crystal & space group & functional & result \\
\hline
monoclinic C$_4$H$_{16}$CoN$_{11}$O$_3$ & C2/c, monoclinic & r2SCAN+rVV10 & electron density-of-states effective mass 16 m_e; effective DOS N$_c$ (T = 300 K) 1.5e+21 cm^-3; energy separation between the two lowest conduction bands 0.00 eV; hole effective mass 7.6 m_e; effective hole mass for density of states calculations 14 m_e; N$_v$ at 300 K 1.4e+21 cm^-3 \\
monoclinic Na$_3$Ca$_2$RhO$_6$ & C2/m, monoclinic & DFT (r2SCAN) & cell volume per atom 12.5 Å³/atom \\
calcite-type ytterbium borate & - & hybrid DFT (HSE06) & computed E$_{gap}$ 4.52 eV \\
monoclinic Na$_2$NbO$_2$(AsO$_4$) & C2/c, monoclinic & DFT (r2SCAN) & n(O 2p) per atom summed over filled states 5.0; barycentre of the filled part of the O 2p band referenced to the valence band edge E$_v$ -1.95 eV \\
Cs6TcP4 & P63mc & hybrid DFT (HSE06) & largest sphere-integrated Tc moment magnitude 0.37 Bohr magnetons \\
(NH3OH)C3H2O2N9 & P1 & r2SCAN+rVV10 shifted to the HSE06 gap & refractive index n at 41° from [100] (λ = 589 nm) 1.52; refractive index n at 52° from [100] (λ = 589 nm) 2.07; refractive index for 589 nm light polarised at an angle of 45° to the b-axis 2.66 \\
triclinic C$_{11}$H$_9$BrN$_2$O$_2$ & P-1, triclinic & r2SCAN+rVV10 & cell volume per atom 10.4 Å³/atom \\
monoclinic ordered Sr$_3$As$_{1.5}$P$_{0.5}$ & P2$_1$/c, monoclinic & r2SCAN+rVV10 & elastic shear modulus 12.7 GPa; Young's modulus (Y) 34.2 GPa; transverse contraction ratio 0.34; mass per unit volume 3.79 g/cc; bulk modulus −V(∂P/∂V) 34.5 GPa; Ranganathan–Ostoja-Starzewski anisotropy index 2.4 \\
hexagonal BaZrZn$_4$ & P6/mmm, hexagonal & DFT (r2SCAN) & computed E$_{gap}$ 0.00 eV \\
tetragonal Na$_2$CaFeO$_4$ & I-4, tetragonal & r2SCAN+U shifted to the HSE06 gap & refractive index perpendicular to the c axis at 589 nm 2.09; refractive index along the c axis at 589 nm 1.76 \\
tetragonal PdZn$_2$Al & P4/mmm, tetragonal & DFT (r2SCAN) & L* 85; CIELAB a* -1; CIE 1976 b* coordinate 6; CIELAB chroma 6 \\
tetragonal GdSb$_2$O$_4$Cl & P4/mmm, tetragonal & hybrid DFT (HSE06) & computed E$_{gap}$ 1.66 eV \\